DFT results

Q: What does HSE12s give for LuNaTe2 (space group R-3m)?
A: The calculated energy gap is 1.94 eV.